Computed values

Zn₈Al₁₅RhO₃₂ [R3̄m, No. 166] was studied in r²SCANh, where its E_f equals -2.8 eV per atom. Au₇Zn [Fm3̄m, No. 225] was studied in r²SCAN+rVV10, where its E_f equals -0.1 eV per atom. Within r²SCAN, LiPdCd₃ [Cmcm, No. 63] is found to have an E_f of -0.3 eV per atom. Cu₅Au₄Ga [P1̄, No. 2] was studied in r²SCAN, where its E_f equals -0.1 eV per atom.